Calculated properties

Task: estimate the DFT-r2SCAN result for an extra Ni atom in amorphous Al2SiO5 (charge +1, mean over cells' lowest sites) (remark: this method missed its lab check; a learned potential made the glass).
Answer: distance from Ni to its nearest neighbor 1.94 angstrom